Sn2As5 [P-1] | r²SCAN | modulus of rigidity: 20 GPa | Young's modulus E: 50 GPa
CaNi2As2 [I4/mmm] | PBEsol | modulus of rigidity: 46 GPa | Young's modulus E: 118 GPa
RbIrTaO6 [P4_122] | r²SCAN | modulus of rigidity: 83 GPa | Young's modulus E: 202 GPa
RbAuAl2Te4 [I4_1/acd] | r²SCAN | modulus of rigidity: 9 GPa | Young's modulus E: 23 GPa
Ba6IrPt [R3] | r²SCAN | modulus of rigidity: 5 GPa | Young's modulus E: 13 GPa
Cs3AsS3 [P2_13] | r2SCAN+rVV10 | modulus of rigidity: 5 GPa | Young's modulus E: 13 GPa
Li2Mg2SiTe [R-3m] | r²SCAN | modulus of rigidity: 33 GPa | Young's modulus E: 79 GPa
Ta3BC2 [P-3m1] | r²SCAN | modulus of rigidity: 218 GPa | Young's modulus E: 531 GPa
TlH2PO4 [P-1] | r2SCAN+rVV10 | modulus of rigidity: 11 GPa | Young's modulus E: 30 GPa
hP6-tungsten diboride | r²SCAN | modulus of rigidity: 275 GPa | Young's modulus E: 642 GPa
Sr2TmTaO6 [P21/c] | r²SCAN | modulus of rigidity: 86 GPa | Young's modulus E: 218 GPa
Cs4ZnBeSn2Te8 [Cc] | r2SCAN+rVV10 | modulus of rigidity: 8 GPa | Young's modulus E: 20 GPa
CaZn3Sb8O16 [P2] | r2SCAN+rVV10 | modulus of rigidity: 23 GPa | Young's modulus E: 58 GPa
NiAs-type IrSb | r²SCAN | modulus of rigidity: 68 GPa | Young's modulus E: 182 GPa
TlIn7S8 [R3m] | r2SCAN+rVV10 | modulus of rigidity: 17 GPa | Young's modulus E: 43 GPa
TlBi3Te2I6 [Pc] | r2SCAN+rVV10 | modulus of rigidity: 7 GPa | Young's modulus E: 19 GPa